Calculated properties

- LuSe5 (Cmcm), +3% biaxial strain in the (010) plane, other dimensions held: r2SCAN+D3(BJ) computed band gap 0.00 eV
- HgGaBr4 (P-1), +4.5% biaxial strain in the (001) plane: evGW0@PBEsol computed band gap 4.48 eV
- CsRbOsO4 (I-4), I-4 order with 78% unlike pairs: B1WC computed band gap 2.35 eV
- NbMo2S4 (C2/m): SCAN computed band gap 0.00 eV
- Zr3MoSe6 (R-3): TM computed band gap 0.00 eV
- Nb3Cu2Al4 (C2/m): vdW-DF-cx computed band gap 0.00 eV
- Pb3GeSe4 (Pm), P1 order: HSE06 computed band gap 0.62 eV
- MgPb3S2SeTe (I4mm), -0.8% uniaxial strain along [110]: r2SCAN0 computed band gap 2.09 eV